B3LYP-D4/C-PCM with 12 explicit outer waters run on [Hg(C10H12N2O8)(H2O)]2- (solvent: water), capped trigonal prismatic, singlet, ligand bound by 2 amine N and 4 carboxyl O; ligand, in any protonation state: ethylenediaminetetraacetate finished: avg. d(Hg–N_amine) = 2.434 Å, mean mercury–carboxyl oxygen bond length = 2.598 Å, ⟨r(Hg–OH2)⟩ = 2.287 Å, number of H-bonds donated by the solute to the outer waters = 2, number of H-bonds accepted from outer-shell waters = 11